We ran DFT (LDA) on Ni substituting for Cu (site 3 of 4) in Ag2Cu4Al (space group R3m) (25% Ni) and found that its electronic density of states near the Fermi level (within about 0.4 eV) is 0.530 states/eV per atom.

We ran DFT-PBEsol on a neutral tungsten-on-niobium antisite in TaNb$_2$W$_4$Mo (space group Pmmm, No. 47) (32 atoms/cell) and found that its electronic density of states near the Fermi level (within about 0.4 eV) is 0.496 states/eV per atom.

We ran hybrid DFT (HSE06) on zinc at the nickel position (site 2 of 3) in MnFe$_3$PtNi$_3$ (space group Imm2, No. 44) (16.7% Zn substitution) (remark: doubtful: it relaxed to a cell whose proportions differ from the given one's by over 8%) and found that its electronic density of states near the Fermi level (within about 0.4 eV) is 0.297 states/eV per atom, its electron spin polarization in an energy window around E$_F$ is -27.03 %, its M$_{tot}$ per cell is 32.09 μ_B and its maximum local spin moment is 4.077 μ_B.

We ran DFT (r2SCAN) on gallium at the zinc position (site 3 of 3) in CaZn$_{11}$ (space group I4$_1$/amd, No. 141) (1-in-22 replacement) and found that its electronic density of states near the Fermi level (within about 0.4 eV) is 0.195 states/eV per atom.

We ran DFT (r2SCAN) on YTi2Fe9 (space group R-3m) (remark: doubtful) and found that its electronic density of states near the Fermi level (within about 0.4 eV) is 0.529 states/eV per atom, its electron spin polarization in an energy window around E$_F$ is -29.66 % and its maximum local spin moment is 2.654 μ_B.

When a neutral vacancy on the carbon sublattice in Ge$_8$SiC (space group Imm2, No. 44) (50 atoms/cell) is calculated with GFN1-xTB (tight binding), the electronic density of states near the Fermi level (within about 0.4 eV) is 0.176 states/eV per atom.

When a neutral Sb-on-Ti antisite in Hf3Ti2Sb3 (space group P63/mcm) (32-atom cell) is calculated with hybrid DFT (HSE06), the electronic density of states near the Fermi level (within about 0.4 eV) is 0.594 states/eV per atom.

When PtNi$_6$AgAl$_8$ (space group Cmmm, No. 65) is calculated with DFT-PBEsol, the electronic density of states near the Fermi level (within about 0.4 eV) is 0.391 states/eV per atom.

We ran DFT-PBEsol on a neutral vacancy on the ruthenium sublattice in ScRuFe$_2$C (space group P4/mmm, No. 123) (30 atoms/cell) and found that its electronic density of states near the Fermi level (within about 0.4 eV) is 0.967 states/eV per atom, its electron spin polarization in an energy window around E$_F$ is -37.09 %, its M$_{tot}$ per cell is 8.312 μ_B and its maximum local spin moment is 0.971 μ_B.

We ran DFT-PBEsol on Au substituting for Rh in Mn2Ir9Rh (space group P4/mmm) (1 in 4) and found that its electronic density of states near the Fermi level (within about 0.4 eV) is 0.971 states/eV per atom, its electron spin polarization in an energy window around E$_F$ is 16.88 %, its M$_{tot}$ per cell is 11.22 μ_B and its maximum local spin moment is 2.104 μ_B.

We ran hybrid DFT (HSE06) on copper at the molybdenum position in MoAl$_5$ (space group R-3c, No. 167) (1-in-8 replacement) and found that its electronic density of states near the Fermi level (within about 0.4 eV) is 0.245 states/eV per atom.

When Au$_5$Ag$_2$In$_3$ (space group C2/c, No. 15) is calculated with DFT (r2SCAN), the electronic density of states near the Fermi level (within about 0.4 eV) is 0.291 states/eV per atom.

When MnFe$_2$Ni$_3$ (space group P4/nmm, No. 129) is calculated with DFT-PBEsol, the electronic density of states near the Fermi level (within about 0.4 eV) is 1.189 states/eV per atom, the electron spin polarization in an energy window around E$_F$ is 17.87 %, the Hill-averaged shear modulus G$_H$ is 97.90 GPa, the aggregate Young's modulus Y (VRH) is 249.1 GPa, the C11 is 224.6 GPa and the C12 is 155.7 GPa.

When silicon at the gallium position in Ti$_3$Zn$_2$Ga (space group C2/m, No. 12) (1-in-6 replacement) is calculated with DFT (r2SCAN), the electronic density of states near the Fermi level (within about 0.4 eV) is 0.823 states/eV per atom.

When a neutral vacancy on the zirconium sublattice (11-fold site) in Zr$_2$Ge (space group P31m, No. 157) (27 atoms/cell) is calculated with hybrid DFT (HSE06), the electronic density of states near the Fermi level (within about 0.4 eV) is 0.560 states/eV per atom.

We ran hybrid DFT (HSE06) on rhenium at the niobium position (7-fold site) in Nb$_5$Se$_4$ (space group I4/m, No. 87) (1-in-15 replacement) and found that its electronic density of states near the Fermi level (within about 0.4 eV) is 0.412 states/eV per atom.

When a neutral vacancy on the palladium sublattice (site 1 of 4) in PtPd$_9$Au$_2$ (space group P4/mmm, No. 123) (24 atoms/cell) is calculated with DFT (r2SCAN), the electronic density of states near the Fermi level (within about 0.4 eV) is 1.344 states/eV per atom.

When Ti$_2$TaB$_6$ (space group P-31m, No. 162) is calculated with DFT (r2SCAN), the electronic density of states near the Fermi level (within about 0.4 eV) is 0.211 states/eV per atom.

We ran DFT (r2SCAN) on vanadium at the chromium position in CrCuAl$_2$ (space group P4/mmm, No. 123) (1-in-8 replacement) (remark: doubtful: it relaxed to a cell whose proportions differ from the given one's by over 8%) and found that its electronic density of states near the Fermi level (within about 0.4 eV) is 0.456 states/eV per atom, its electron spin polarization in an energy window around E$_F$ is 14.08 %, its M$_{tot}$ per cell is 19.94 μ_B and its maximum local spin moment is 2.851 μ_B.

When copper at the cobalt position in W$_2$RhCo (space group I4/mmm, No. 139) (1-in-8 replacement) is calculated with BEEF-vdW, the electronic density of states near the Fermi level (within about 0.4 eV) is 0.642 states/eV per atom.

We ran HSE03 on SrCa$_3$Zn (space group Cm, No. 8) and found that its electronic density of states near the Fermi level (within about 0.4 eV) is 0.927 states/eV per atom.

We ran WC on tantalum at the titanium position in TiAl$_7$ (space group P2/m, No. 10) (1-in-4 replacement) and found that its electronic density of states near the Fermi level (within about 0.4 eV) is 0.467 states/eV per atom.

When Sr$_4$Ir$_2$CdIn$_3$ (space group Cm, No. 8) is calculated with DFT (r2SCAN), the electronic density of states near the Fermi level (within about 0.4 eV) is 0.603 states/eV per atom and the ΔH$_{mix}$ relative to Sr$_2$IrCd$_2$ (C2/m) and Sr$_2$IrIn$_2$ (C2/m) is 11.45 meV/atom.

We ran DFT-PBEsol on phosphorus at the antimony position (site 1 of 6) in In$_4$GaAlSb$_6$ (space group Pmm2, No. 25) (1-in-12 replacement) (remark: doubtful) and found that its electronic density of states near the Fermi level (within about 0.4 eV) is 0.407 states/eV per atom.